ωB97X-D3(BJ) run on gaseous Fe(CO)2(NO)2⁺, doublet, cation of: dicarbonyldinitrosyliron finished: angle C-Fe-N = 106 °